Simulation summary

Calculations on tetragonal AuBa$_2$Sr in P4/mmm with r2SCAN yield a lattice constant a of 4.092 Å, a lattice constant c of 10.86 Å, a density of 5.107 g/cm³ and a mean distance to the nearest neighbour of 3.605 Å.